{"compound": "a-Al2O3 with an OH site density of 7.2 sites/nm²", "system": "inhibitor layer of ethanethiol (bound by EtSH + OH* → C2H5S* + H2O), cell footprint 1.11 nm²", "method": "ωB97M-V//r²SCAN+rVV10", "remark": "r2SCAN+rVV10 missed its lab check on layers' densities and losses; one patch of a glass that a learned potential made; the slab has a lower form", "reaction energy per added molecule (from 0 to 0.9 per nm²) [eV]": 0.17, "reaction energy per added molecule (from 0.9 to 1.8 per nm²) [eV]": 0.18, "reaction energy per added molecule (from 1.8 to 2.7 per nm²) [eV]": 0.04, "reaction energy per added molecule (from 2.7 to 3.6 per nm²) [eV]": 0.10}
{"compound": "bare Cu(111) surface", "system": "inhibitor layer of FC6H4NH2 (bound by FC6H4NH2 → C6H5NF* + ½ H2), cell footprint 1.48 nm²", "method": "optB88-vdW//r²SCAN+rVV10", "remark": "r2SCAN+rVV10 missed its lab check on layers' densities and losses", "reaction energy per added molecule (from 0 to 0.7 per nm²) [eV]": -0.16, "reaction energy per added molecule (from 0.7 to 1.3 per nm²) [eV]": -0.28, "reaction energy per added molecule (from 1.3 to 2 per nm²) [eV]": -0.23, "reaction energy per added molecule (from 2 to 2.7 per nm²) [eV]": -0.47, "reaction energy per added molecule (from 2.7 to 3.4 per nm²) [eV]": -0.48, "reaction energy per added molecule (from 3.4 to 4 per nm²) [eV]": -0.45}
{"compound": "a-SiO2 with an OH site density of 4.1 sites/nm²", "system": "inhibitor layer of benzotriazole (bound by benzotriazole + OH* → C6H4N3* + H2O), cell footprint 1.45 nm²", "method": "rev-vdW-DF2//r²SCAN+rVV10", "remark": "r2SCAN+rVV10 missed its lab check on layers' densities and losses; one patch of a glass that a learned potential made; the full layer is unfavourable at 200 °C and 100 Pa; the slab has a lower form", "reaction energy per added molecule (from 1.4 to 2.1 per nm²) [eV]": 0.50, "reaction energy per added molecule (from 2.1 to 2.8 per nm²) [eV]": 0.77}
{"compound": "amorphous HfO2 with 6.7 OH per nm²", "system": "inhibitor layer of methanesulfonic acid (bound by MeSO3H + OH* → CH3SO3* + H2O), 1.19 nm² cell", "method": "rev-vdW-DF2//r²SCAN+rVV10", "remark": "r2SCAN+rVV10 missed its lab check on layers' densities and losses; one patch of a glass that a learned potential made", "reaction energy per added molecule (from 0 to 0.8 per nm²) [eV]": -1.18, "reaction energy per added molecule (from 0.8 to 1.7 per nm²) [eV]": -0.87, "reaction energy per added molecule (from 1.7 to 2.5 per nm²) [eV]": -1.13, "reaction energy per added molecule (from 2.5 to 3.3 per nm²) [eV]": -0.73, "reaction energy per added molecule (from 3.3 to 4.2 per nm²) [eV]": -0.19, "reaction energy per added molecule (from 4.2 to 5 per nm²) [eV]": 0.23}
{"compound": "pristine W(110)", "system": "ordered monolayer of the alkyne C20H38 (R-C≡CH → RCC* + ½ H2, R = octadecyl)", "method": "BEEF-vdW on rev-vdW-DF2 geometries", "remark": "not checked against measurements; a small difference, which magnifies errors", "reaction energy per added molecule (on going from 3.54 to 4.04 per nm², negative if favourable) [eV]": -1.8, "reaction energy per added molecule (on going from 4.04 to 4.72 per nm², negative if favourable) [eV]": -5.5}
{"compound": "bare Ru(0001) surface", "system": "inhibitor layer of dichlorodimethylsilane (bound by SiMe2Cl2 → SiC2H5Cl2* + ½ H2), cell footprint 1.57 nm²", "method": "rev-vdW-DF2//r²SCAN+rVV10", "remark": "r2SCAN+rVV10 missed its lab check on layers' densities and losses", "reaction energy per added molecule (from 0 to 0.6 per nm²) [eV]": -0.61}
{"compound": "amorphous Si3N4 with surface densities of 4.3 NH2 and 4.3 NH per nm²", "system": "inhibitor layer of dichlorodimethylsilane (bound by SiMe2Cl2 + H* → SiC2H6Cl* + HCl), cell footprint 1.16 nm²", "method": "ωB97M-V//r²SCAN+rVV10", "remark": "r2SCAN+rVV10 missed its lab check on layers' densities and losses; one patch of a glass that a learned potential made; the slab has a lower form", "reaction energy per added molecule (from 0 to 0.9 per nm²) [eV]": -0.32, "reaction energy per added molecule (from 0.9 to 1.7 per nm²) [eV]": -0.10, "reaction energy per added molecule (from 1.7 to 2.6 per nm²) [eV]": 0.03, "reaction energy per added molecule (from 2.6 to 3.4 per nm²) [eV]": 0.70}
{"compound": "bare Mo(110) surface", "system": "inhibitor layer of diethyl sulfide (bound by Et2S → C2H5S* + C2H5*), cell footprint 1.54 nm²", "method": "optB88-vdW//r²SCAN+rVV10", "remark": "r2SCAN+rVV10 missed its lab check on layers' densities and losses", "reaction energy per added molecule (from 0 to 0.7 per nm²) [eV]": -3.40, "reaction energy per added molecule (from 0.7 to 1.3 per nm²) [eV]": -3.29, "reaction energy per added molecule (from 1.3 to 2 per nm²) [eV]": -3.04, "reaction energy per added molecule (from 2 to 2.6 per nm²) [eV]": -2.73, "reaction energy per added molecule (from 2.6 to 3.3 per nm²) [eV]": -1.01}
{"compound": "bare TiN(100)", "system": "inhibitor layer of pyrrole (bound by pyrrole → C4H4N* + ½ H2), 1.78 nm² cell", "method": "r²SCAN+rVV10", "remark": "this method missed its lab check on layers' densities and losses", "reaction energy per added molecule (from 3.9 to 4.5 per nm²) [eV]": -0.19}